DFT results

vdW-DF-C09 gives orthorhombic Sr₃SiSe in Imma, No. 74 an E_f of -1.03 eV/atom.